r2SCAN meta-GGA predicts that Ti$_{3}$W$_{10}$C$_{13}$ (#166) (species: O2) has an energy given off on taking up O2 of 7.89 eV per molecule and a mass that the first step takes up as O2 of 4.5 %.
r²SCAN+rVV10 predicts that Ca$_{2}$YAgAsBr$_{5}$ (#164) (species: O2) has an energy given off on taking up O2 of 9.04 eV per molecule and a mass that the first step takes up as O2 of 2.1 %.
r²SCAN+rVV10 predicts that Ba10Au3I17 (P21/m) (species: O2) has an energy given off on taking up O2 of 8.43 eV per molecule and a mass that the first step takes up as O2 of 0.6 %.
r²SCAN+rVV10 predicts that RbWO$_{3}$ (#221) (species: O2) has an energy given off on taking up O2 of 6.67 eV per molecule and a mass that the first step takes up as O2 of 2.5 %.
r2SCAN meta-GGA predicts that Ca5Si4B30 (Pmma) (species: O2) has an energy given off on taking up O2 of 9.16 eV per molecule and a mass that the first step takes up as O2 of 40.2 %.
r2SCAN meta-GGA predicts that Ti$_{3}$VO$_{6}$ (#148) (species: O2) has an energy given off on taking up O2 of 8.38 eV per molecule and a mass that the first step takes up as O2 of 2.8 %.